Simulation summary

Compound  Space group  System  Method  Remark  Result
Hf8C3N5  P-1  neutral C on the N site (C_N) (site 3 of 3), 32-atom supercell  r2SCAN  -  density of states within about 0.4 eV of the Fermi energy 0.262 states/eV per atom
MgCd4ZnTe6  Cm  In incorporated on the Cd sublattice (In_Cd) (site 4 of 4), on 1 of 12 sublattice sites  PBE  doubtful  energy of substitution 0.78 eV
LiPd2Sn(110) slab  Fm-3m  thickness t = 6.7 Å  r2SCAN  -  E_vac − EF 4.10 eV
CoCu2(100) slab  C2/m  thickness t = 6.1 Å  PBE  -  E_vac − EF 4.89 eV
As4P  Cm  -  LDA  -  density of states within about 0.4 eV of the Fermi energy 0.143 states/eV per atom
SrCaTi2O6  Fm-3m  -  rigid-ion Morse (force field)  -  volume 11.7 Å3/atom
WMoS2Se2  -  As incorporated on the Se sublattice (As_Se) (next to 1 Mo and 2 W) in a sheet, on 1 of 12 sublattice sites  PBE  doubtful  E_vac − EF 5.89 eV
ZrGeSi4N8  F-43m  -  GFN1-xTB (tight binding)  -  Hill-averaged shear modulus GH 97.18 GPa; E_Hill 251.6 GPa; frequency of the highest optical mode at Γ in the computed cell 887.4 cm⁻¹; excess enthalpy over a mechanical mixture of Fd-3m GeSi2N4 and Fd-3m ZrSi2N4 -220.7 meV atom⁻¹; isotropic Poisson ratio (VRH) 0.294; polycrystalline longitudinal sound velocity 8.411 km s⁻¹
Ba2ScTaO6  Amm2  Cl incorporated on the O sublattice (Cl_O) (next to 2 Ta), on 1 of 18 sublattice sites  RPBE  doubtful  net spin magnetization integrated over the cell 0.111 Bohr magnetons; maximum spin magnetic moment on a single atom 0.014 Bohr magnetons
Al5In3P4As2Sb2  Cm  -  PBEsol  -  effective mass of electrons 0.12 mₑ
Cu3Ni(111) slab  Pm-3m  thickness t = 4.1 Å  WC  doubtful  density of states within about 0.2 eV of the Fermi energy 0.675 states/eV per atom
InGaTe2  R-3m  Mg incorporated on the In sublattice (Mg_In), on 1 of 7 sublattice sites  optB88-vdW  -  density of states within about 0.4 eV of the Fermi energy 0.388 states/eV per atom
TiAl2  I41/amd  (001) surface, 12.1 Å film  PBE  -  calculated energy gap 0.00 eV
Na3AsP2H18  P-3m1  -  HSE06  doubtful: the step to a band edge, which was taken from another method's bands, may not hold here  calculated energy gap 0.88 eV
YSc2In2N5  R3m  Zr incorporated on the Y sublattice (Zr_Y), on 1 of 4 sublattice sites  PET-MAD-S 1.6 (machine-learned potential)  -  energy of substitution -0.49 eV
molybdenum diphosphide (MoP2)  Cmc2_1  (010) slab, thickness t = 22.3 Å  PBEsol  -  E_vac − EF 4.84 eV
Sb2STe2  C2/m  -  PET-OMat-S (machine-learned potential)  -  volume 32.8 Å3/atom
LaMn2Si2(101) slab  I4/mmm  thickness t = 3.8 Å  PBE  -  density of states within about 0.2 eV of the Fermi energy 0.828 states/eV per atom; spin polarization P close to the Fermi level -0.45 %; maximum spin magnetic moment on a single atom 2.939 Bohr magnetons
ScGaAl2N4  P4mm  -  PBE  -  enthalpy of formation -1.01 eV/atom
SnGe3O8  P2  neutral Ge vacancy (V_Ge) (site 1 of 3), 24-atom supercell  r2SCAN  -  mean outward NN displacement Δr around the defect 0.083 Å; largest host-atom relaxation distance 0.195 Å
Y2TaNbO8  C2  La incorporated on the Y sublattice (La_Y) (site 2 of 2), on 1 of 4 sublattice sites  PBE  -  energy of substitution 0.35 eV
Ba2LaNbO6  C2/m  Cl incorporated on the O sublattice (Cl_O) (5-fold site), with 8.33% chlorine  PBE  -  calculated largest energy gap near the Fermi level 3.252 eV; calculated HOMO-LUMO energy gap ΔEHL 0.000 eV
CoCu  P-6m2  -  PBEsol  -  magnetic moment 0.82 μ_B/atom
NiCu  P4/nmm  -  PBEsol  -  cell parameter a 2.482 Å; c-axis length 7.063 Å; mass density 9.329 g/cm^3; mean distance to the closest neighbouring atom 2.454 Å; minimum distance between any two atoms 2.425 Å
Ba2SrTi3O9  P4mm  neutral Li in an interstitial position (Li_i), pure-element reservoirs, 30-atom supercell  LDA  -  energy of formation 0.32 eV
Bi2Sb2S3Te3  Cm  -  PBE+D3(BJ)  -  cell parameter a 19.39 Å; lattice parameter b 4.131 Å; c-axis length 7.165 Å; mass density 6.645 g/cm^3; mean distance to the closest neighbouring atom 2.802 Å; interaxial angle β in the conventional cell 96.77 °
HgSnNP(11-20) slab  P3m1  thickness t = 3.9 Å  PET-MAD-S 1.6 (machine-learned potential)  -  specific surface energy 0.46 J m⁻²
Ge2Si5C  Pmm2  neutral Si vacancy (site 3 of 3), 32-atom cell  PBEsol  -  density of states within about 0.4 eV of the Fermi energy 0.195 states/eV per atom
Mg2CdZn2O5  Cm  Y incorporated on the Mg sublattice (Y_Mg) (site 2 of 2), with 25% yttrium  r2SCAN  -  calculated largest energy gap near the Fermi level 1.563 eV; calculated HOMO-LUMO energy gap ΔEHL 0.000 eV
M'-yttrium tantalate(010) slab  P2/c  thickness t = 11.1 Å  PBE  -  electron affinity (EA) 3.39 eV
WGeSi  I4mm  neutral Ge vacancy (V_Ge), pure-element reservoirs, 27-atom supercell  PET-OMat-S (machine-learned potential)  -  energy of formation 1.67 eV
Sc4Al3GaO12  R3  -  r²SCAN0  doubtful: it includes the strain energy of another functional's geometry  excess enthalpy over a mechanical mixture of R32 ScGaO3 and R32 ScAlO3 0.123 meV atom⁻¹